DFT results

When a WS2-on-WS2-on-MoS2 trilayer whose bottom, middle and top layers occupy AbA, CaC and AcA sites (stacking listed bottom to top, anions in uppercase, layers strained to a common in-plane lattice constant) is calculated with rev-vdW-DF2 (remark: not checked against measurements), the interlayer spacing between layers 1 and 2 from the bottom (nearest atomic planes) is 3.032 angstrom and the interlayer spacing between layers 2 and 3 from the bottom (nearest atomic planes) is 3.058 angstrom. We ran transition-state theory on r²SCAN+rVV10 on the reaction Mo(CO)6 → Mo(CO)5* + CO at a full inhibitor layer of butyltrihydroxysilane (bound by Si(nBu)(OH)3 + H* → SiC4H11O2* + H2O; 2.8 per nm²), less one molecule per cell, on amorphous SiO2 with 4.1 OH/nm² (10 Pa gas pressure, 1.45 nm² cell) (remark: not checked against measurements; an unconfirmed saddle; one patch of a glass that a learned potential made; the slab has a lower form; with estimated vibrations) and found that its log10 of the frequency factor for reaction of the adsorbed molecule in s⁻¹ at 250 °C is 11.8 and its log10(k/s⁻¹) from the adsorbed state at 250 °C is -0.9. We ran HISS + one-dimensional multiphonon theory with HSE06 coupling on interstitial N in beta-Ga2O3 (C2/m) (net spin 1 μB at charge +4 and 0 μB at charge +3) (remark: the same atoms are lower as another defect; other routes probably dominate; such values missed their lab check badly, and real capture can be far faster) and found that its direct MPE electron capture cross section at 300 K (initial charge +4) is 5.9e-20 cm². When Si–N bond scission by water in the aqueous phase for silicon oxynitride modeled as the Si(OSiH3)3-NHSiH3 cluster (neat H₂O, associative path, 3 added explicit H₂O) is calculated with LC-ωPBE-D3(BJ)/SMD//B3LYP-D4 (remark: this method missed its lab check; ωB97M-V's Si-N barriers are far below those from measured etch rates), the Gibbs energy of activation at 25 °C taken as the largest increase from the reactants or any preceding minimum is 77.6 kJ/mol and the log10(k_Eyring/s⁻¹) per bond at 25 °C in pure water is -0.8. When the reaction RuO4 → RuO4* (in which the surface's Si-N bond parts) at a full inhibitor layer of 2,2,6,6-tetramethyl-3,5-heptanedione (enol) (bound by Hthd + NH2* → C11H19O2* + NH3; 1.7 per nm²) on a-Si3N4 with an areal density of 4.3 per nm² for NH2 and 4.3 per nm² for NH (10 Pa gas pressure, 1.16 nm² cell) is calculated with transition-state theory on optB88-vdW//r²SCAN+rVV10 (remark: not checked against measurements; a structure isn't fully relaxed; from a constrained structure, not a true saddle; its edge-sharing tetrahedra may be unusually reactive; its electronic state is in doubt; one patch of a glass that a learned potential made; other bonds change too; the slab has a lower form; with estimated vibrations), the log10(k/s⁻¹) from the adsorbed state at 250 °C is -25.4. When Mg/O co-doped AlN (4.17% Mg on metal sites, 4.17% O on anion sites) constrained to the flat-layered hexagonal geometry (relaxed lattice parameters and positions (zero stress), one Al46Mg2N46O2 SQS, no configurational averaging) is calculated with HSE06 on r²SCAN+rVV10 geometries (remark: this method missed its lab check), the computed band gap (counting any defect levels) is 4.64 eV. We ran ωB97M-V/C-PCM//B3LYP-D4 on the aqueous cleavage of the In-O bond of In(OH)2(H2O)-OIn(OH)2(H2O) (a cluster model of In2O3) by HF2⁻ (3 further explicit waters, etchant at 1 mol/L, a path on which the metal first binds the new group) (remark: this method missed its lab check; the change with temperature is unreliable; the metal has fewer neighbors than in many solids, so may react far more easily than its film; the metal may hold too few waters; ωB97M-V's barriers on metals are below measured ones; forms with a further bridge, which can be much lower, were left out) and found that its log10 of the pseudo-first-order Eyring rate constant per bond in s⁻¹ at 80 °C and 1 mol/L etchant is 6.6. We ran r²SCAN-D4//ωB97X-D3(BJ) on the gas-phase dissociative electron attachment e⁻ + VO2Br → VO2⁻ + Br (remark: not checked against measurements; the double hybrid and the other functionals disagree) and found that its thermochemical onset at 0 K is 1.88 eV. When a zero-bias MIM junction of FE Hf0.5Zr0.5O2(001) (Pca2_1) with Ta(110) on both sides (monodomain ferroelectric 8 cation layers thick, bcc Ta strained to be commensurate with it, ordered cation sublattice, sharp interfaces, zero of polarization at cubic fluorite) is calculated with TASK on r²SCAN+rVV10 geometries (remark: the same calculation in HSE06 missed its lab check), the Φn (P pointing away from the interface) is 1.48 eV, the n-type Schottky barrier with polarisation pointing towards the interface is 1.89 eV, the depth of the valence-band maximum below the electrode Fermi level (P away from the interface) is 3.87 eV and the hole injection barrier at the electrode to which the polarization points is 3.46 eV. We ran RPBE-D3//r²SCAN+rVV10 on B2H6 adsorbed on Si(100)-(2×1) with one NH2 and one H per dimer, all NH2 on the same side of the row (coverage 0.85 × 10¹⁴ cm⁻², molecular state) (remark: not checked against measurements) and found that its adsorption energy, defined as E(adsorbate/surface) − E(surface) − E(free adsorbate) is -0.25 eV. When the oxidation of the Si-Si bond in the silicon cluster model Si(OH)3-SiH3 by H2O2 in aqueous solution (extra explicit H2O: 6, etchant: 1 mol/L, reaction type: multistep oxidation) is calculated with ωB97M-V/C-PCM//B3LYP-D4 (remark: this method missed its lab check; in ωB97M-V/SMD it lies below a neighboring minimum, so is no barrier from that side), the ΔG_TS1 referenced to the separate reactants (Si–O bond making and H transfer, T = 25 °C) is 72.9 kJ/mol. We ran r2SCAN on interstitial F in amorphous InGaZnO4 (charge -1, as a fluoride ion, with F bonded to Ga at 1.99 Å, Zn at 2.32 Å) (remark: a learned potential made the glass) and found that its ω_max of the defect (harmonic, host fixed) is 343 1/cm and its Bader charge q_Bader of that F is -0.82 e. When an In atom (neighbours O at 2.12, 2.14, 2.18, 2.19, 2.20 and 2.28 Å; nearest metal In at 3.13 Å; 2.72 Å from the defect) at interstitial H (charge 0; as H on metal; nearest metals Zn at 1.7 Å, In at 2.7 Å, In at 2.7 Å, In at 2.8 Å and In at 3.0 Å) in In-Ga-Zn oxide (amorphous, 4:1:1 metal atomic ratio) is calculated with LAK on r²SCAN geometries (remark: a learned potential made the glass; the isotropic part lacks core polarization; this form is never the stable one in HSE06), the ¹¹⁵In isotropic hyperfine coupling constant is -68.7 MHz, the smallest-magnitude eigenvalue of the In-115 hyperfine matrix is -66.2 MHz, the ¹¹⁵In hyperfine interaction along the principal axis of second-strongest coupling is -67.8 MHz and the principal hyperfine parameter Aii of ¹¹⁵In (largest in magnitude) is -72.1 MHz. When gaseous SiCl2(PMe3)⁻ (doublet, anion of: dichloro(trimethylphosphine)silicon) is calculated with ωB97X-D3(BJ), the highest Hirshfeld-partitioned spin population at a single Cl center is 0.07 and the PMe3 Hirshfeld spin population is 0.18. We ran ωB97M-V without VV10//ωB97X-D3(BJ) on gaseous GaCl2(OtBu) (name: (tert-butoxo)dichlorogallium) and found that its μ is 2.38 D. We ran r²SCAN+rVV10//rev-vdW-DF2 on the reaction CH3CH2CH2(a) → CH3CH2CH(a) + H(a) on PtSi(011), Si termination, b < a < c axis convention (remark: not checked against measurements) and found that its ΔE of reaction with adsorbates at infinite separation is 0.70 eV.